Calculated properties

Within r2SCAN with spin–orbit coupling, orthorhombic B2 Ca1 Co1 Ru2 (Cmmm, no. 65) is found to have a magnetic anisotropy energy density of 0.26 MJ/m³ and an E_MCA of 0.12 meV per magnetic atom.
Within DFT-r2SCAN, trigonal O6 Pt1 Sr1 Te1 (P312, no. 149) is found to have a hole polaron effective mass of 17 m₀.
tetragonal Cu2 S4 Sn1 Zn1 (P-42c, no. 112) was studied in HSE06 with spin–orbit coupling, where its undoped thermopower at 600 K with ∇T along a equals -614 μV K⁻¹ and its Sc (undoped, 600 K) equals -590 μV K⁻¹.
Within r2SCAN with spin–orbit coupling, monoclinic Ba3 Mg2 Sb4 (C2/m, no. 12) (remark: The undoped crystal's own electrons and holes change the coefficient by 10 μV/K or more up to 10²⁰ per cm³ at 300 K, up to 10²⁰ at 600 K and up to 10²⁰ at 900 K, and the second set's often at heavier doping and lower temperature too. Those values, of which some even have their sign reversed, hang on the overlap, and on giving electrons and holes the same relaxation time. r2SCAN can close a real gap. HSE06 gives these bands no gap) is found to have a thermoelectric power of the undoped crystal along its second-best conducting axis at 300 K of 6 μV K⁻¹.
The 193Ir Mössbauer spectrum of FeNi2Ir (Pmmn) was studied in DFT-r2SCAN, where its nuclear quadrupole splitting of Ir equals -0.81 mm/s, its electric field gradient Vzz at Ir equals -5.16 ×10²¹ V/m² and its EFG asymmetry parameter η at the Ir site equals 0.27.
Within DFT-r2SCAN, rhombohedral Au4 In1 P10 (R3m, no. 160) is found to have a lowest plasmon frequency of 16.29 eV and a bandwidth of hyperbolic dispersion of 0.00 eV.
Within r2SCAN with spin–orbit coupling, orthorhombic Ni3 Rh2 W1 (Cmmm, no. 65) is found to have a Rh orbital moment for magnetization along the a axis of 0.004 μB and a Rh orbital moment for magnetization along the c axis of 0.003 μB.
Germanium vacancy (Vac_Ge) diffusion in hexagonal GeSb2Te4 (ion charge: 2, path: the easiest) was studied in r2SCAN+rVV10 on a learned potential's paths, where its diffusion barrier equals 1.61 eV.
The phosphorus interstitial in bixbyite In2O3 was studied in r2SCAN with HSE06 band edges, where its (+1/0) defect level above the top of the valence band equals 2.57 eV.
tetragonal Ag4 In3 La2 Mg1 (P-4m2, no. 115) was studied in DFT-r2SCAN, where its single-crystal elastic constant C12 equals 42.4 GPa.
The 197Au Mössbauer parameters of tetragonal Au1 Ba2 Ge3 Pd4 (P-4m2, no. 115) was studied in DFT-r2SCAN, where its nuclear quadrupole splitting of Au equals 1.23 mm/s, its electric field gradient Vzz at Au equals 11.6 ×10²¹ V/m² and its EFG asymmetry parameter η at the Au site equals 0.00.
tetragonal Mo1 Ni4 Pt3 (I4/mmm, no. 139) was studied in DFT-r2SCAN, where its EFG asymmetry parameter η at the Ni site equals 0.36.
Within r2SCAN+rVV10, Pm-3m NbO(110) on P41212 SiO2(100) is found to have a shortest interatomic distance across the interface of 1.62 Å.
Within DFT-r2SCAN, MgIrIn2 (Cmcm) is found to have an electric field gradient Vzz at Ir of 7.53 ×10²¹ V/m² and an EFG asymmetry parameter η at the Ir site of 0.81.
Within r2SCAN+rVV10 shifted to the HSE06 gap, triclinic Br8 Hg2 Ru1 (P-1, no. 2) is found to have a direct absorption coefficient at 589 nm of 18 per μm and an ideal solar cell efficiency for a 0.5 μm thick absorber with direct absorption only of 32.7 %.
tetragonal Fe4 Si2 Ti1 (P42/mnm, no. 136) was studied in r2SCAN with spin–orbit coupling, where its Ti orbital moment for magnetization along the c axis equals -0.019 μB, its Fe orbital moment for magnetization along the c axis equals 0.050 μB, its Ti orbital moment for magnetization along the a axis equals -0.017 μB and its Fe orbital moment for magnetization along the a axis equals 0.062 μB.